First-principles data

[r2SCAN] low-density amorphous InGaZnO₄ (5.24 g/cm³), In atom (bonded to 5 O; 2.60 Å from the defect) at an O vacancy holding two H (charge 0; as two H on metals; the missing O was bonded to 2 Ga and 2 Zn; nearest metals Ga at 1.8 Å, Zn at 2.1 Å, Ga at 2.7 Å, Zn at 2.7 Å and Zn at 3.6 Å) (remark: such values missed their lab check, which had only other elements; a learned potential made the glass; includes a lasting rearrangement of the glass; the sign means little, as η is near 1): ¹¹⁵In quadrupolar coupling constant C_Q = 234 MHz, electric-field-gradient (EFG) asymmetry η = 0.93